DFT results

DFT (PBEsol) predicts that a sheet of SnGeTe2 (remark: doubtful) has an ionization potential of 3.98 eV.